Calculations on a surface Al atom (bonded to F and 3 N; 1.7 Å below the surface's top heavy atom; one of 3 alike) of AlN (0001) face with adsorbed fluorine (F/top-layer Al atomic ratio = 0.75) with r2SCAN+rVV10 (remark: the slab has an unscreened polarization field) yield a d(Al–F) of 1.67 angstrom, a length of the shortest aluminum–nitrogen bond of 1.91 angstrom and a d_max(Al–N) of 1.93 angstrom.